First-principles data

Crystal & Space group & System & Theory & Remark & Calculated min. direct gap [eV] \\
\hline
yttrium scandium aluminum nitride (YScAlN3) & P3m1 & - & LDA & - & 1.450 \\
B2PN & - & 2D slab, +3% in-plane biaxial strain & HSE03 & - & 2.762 \\
indium scandium aluminum nitride (In2ScAlN4) & P3m1 & cell parameters taken from In2GaAlN4 & WC & - & 0.913 \\
tin platinum sulfide (SnPtS4) & - & 2D slab, ε = +3% along the shortest lattice translation, zero transverse strain & BLYP & - & 1.539 \\
GeTiO3 & Amm2 & - & GW (G₀W₀@PBE) & - & 4.186 \\
SnCl4 & P2/c & - & rVV10 & - & 1.903 \\
copper indium aluminum oxide (Cu4In3AlO8) & C2/m & +0.75% equibiaxial strain in (001) & PBEsol & - & 0.679 \\
Ge2BiSb3Te8 & Cm & uniaxial strain ∥ [100]: -2.4% & HSE06@PBE & doubtful: the step to a band edge, which was taken from another method's bands, may not hold here & 0.451 \\